atomic H adsorbed on Si-terminated tetragonal MoSi2(112) precovered with 1.8 C6H6 per nm², 1.65 nm² cell by rev-vdW-DF2 (remark: an adsorbed state may be short-lived) → adsorbate net charge from Bader charge analysis -0.64 e, adsorption-induced work function change 0.06 eV, highest adsorbate normal-mode frequency (harmonic approximation) 1950 1/cm
B₂H₆-adsorbed hydroxylated wurtzite ZnO(0001) slab with 5.6 bridging OH/nm², associative (non-dissociative) adsorption at 0.92 nm⁻² by r²SCAN+rVV10 (remark: the slab has an unscreened polarization field; at best metastable, as a reacted form is lower in r2SCAN+rVV10) → Q_Bader(adsorbate), net -0.04 e, adsorbate-induced shift of the vacuum level 0.11 eV
Al adatom on the Ru(0001) surface with an initial Al areal density of 13.2 nm⁻², supercell area of 1.59 nm² by rev-vdW-DF2 (remark: the surface itself rearranges; the search may have missed a lower arrangement of the layer) → adsorbate net charge from Bader charge analysis 0.72 e, adsorption-induced work function change -0.02 eV, highest adsorbate normal-mode frequency (harmonic approximation) 242 1/cm
Ru(acac)(CO) adsorbed on Al/Ru-terminated RuAl(110), acac: acetylacetonate by rev-vdW-DF2 → adsorbate net charge from Bader charge analysis -1.93 e, ΔΦ_ads at an area of 1.77 nm² per adsorbate -0.33 eV, highest adsorbate normal-mode frequency (harmonic approximation) 3050 1/cm
Rh(CH2CHCHCH2)Cp adsorbed on Rh(111) precovered with 10.2 O per nm², supercell area of 1.57 nm² by rev-vdW-DF2 → adsorbate net charge from Bader charge analysis 0.67 e, adsorption-induced work function change -1.51 eV, highest adsorbate normal-mode frequency (harmonic approximation) 3121 1/cm
CH3CH2I adsorbed on Ir(111) precovered with 7.8 CO per nm², 1.03 nm² cell by rev-vdW-DF2 (remark: the layer rearranges into a higher form than its reference, and a lower one may exist) → adsorbate net charge from Bader charge analysis 0.41 e, adsorption-induced work function change -1.04 eV, highest adsorbate normal-mode frequency (harmonic approximation) 3112 1/cm
RuCp2 adsorbed on bare amorphous HfO2, associative (non-dissociative) adsorption at 0.84 nm⁻² by r²SCAN+rVV10 (remark: one small patch, and a learned potential made the glass) → Q_Bader(adsorbate), net 0.08 e, adsorbate-induced shift of the vacuum level -0.95 eV
SiHI₂ on CH₂CHCH₂-covered, Si-terminated NiSi₂(111) (CH₂CHCH₂ coverage 5.2 nm⁻²), supercell area of 1.15 nm² by rev-vdW-DF2 (remark: the layer rearranges into a higher form than its reference, and a lower one may exist; the layer has a lower arrangement that the search missed; the search may have missed a lower arrangement of the layer) → adsorbate net charge from Bader charge analysis -0.20 e, adsorption-induced work function change 0.44 eV, highest adsorbate normal-mode frequency (harmonic approximation) 2196 1/cm
MoOF4 adsorbed on Mo(110) precovered with 7.1 CH3 per nm², 1.12 nm² cell by rev-vdW-DF2 (remark: the layer rearranges into a higher form than its reference, and a lower one may exist) → adsorbate net charge from Bader charge analysis -2.13 e, adsorption-induced work function change 1.08 eV, highest adsorbate normal-mode frequency (harmonic approximation) 559 1/cm
SiH2Cl adsorbed on Ru/Si-terminated CsCl-type RuSi(110) precovered with 3.1 PF3 per nm², supercell area of 0.97 nm² by rev-vdW-DF2 → adsorbate net charge from Bader charge analysis 0.08 e, adsorption-induced work function change 0.08 eV, highest adsorbate normal-mode frequency (harmonic approximation) 2140 1/cm
surface-bound Ni(CO)₂ on aluminum-terminated Ni₂Al₃(101̄1) by rev-vdW-DF2 → adsorbate net charge from Bader charge analysis -2.07 e, ΔΦ_ads at an area of 1.21 nm² per adsorbate 0.59 eV, highest adsorbate normal-mode frequency (harmonic approximation) 1949 1/cm
Zr(CH3O)(MeCp)2(CH2) adsorbed on Al-terminated D023-ZrAl3(110) by rev-vdW-DF2 → adsorbate net charge from Bader charge analysis -1.27 e, ΔΦ_ads at an area of 2.45 nm² per adsorbate -0.79 eV, highest adsorbate normal-mode frequency (harmonic approximation) 3159 1/cm
CH₃ on CO-covered, Si-terminated CoSi₂(111) (CO coverage 3.6 nm⁻²), supercell area of 1.12 nm² by rev-vdW-DF2 → adsorbate net charge from Bader charge analysis -0.60 e, adsorption-induced work function change -0.08 eV, highest adsorbate normal-mode frequency (harmonic approximation) 3027 1/cm
PH₂ adsorbed on Al/Cu-terminated θ-CuAl₂ (101) slab by rev-vdW-DF2 → adsorbate net charge from Bader charge analysis -0.55 e, ΔΦ_ads at an area of 1.41 nm² per adsorbate -0.22 eV, highest adsorbate normal-mode frequency (harmonic approximation) 2353 1/cm
Si₃H₈ on Si-terminated Mo₃Si(110) with 17.0 O atoms per nm² preadsorbed, supercell area of 1.35 nm² by rev-vdW-DF2 (remark: the surface itself rearranges; the layer rearranges into a lower form than its reference; an adsorbed state may be short-lived; it may split as it lands; the layer has a lower arrangement that the search missed; the search may have missed a lower arrangement of the layer; may include a further rebuilding of the surface) → adsorbate net charge from Bader charge analysis 0.12 e, adsorption-induced work function change -0.59 eV, highest adsorbate normal-mode frequency (harmonic approximation) 2191 1/cm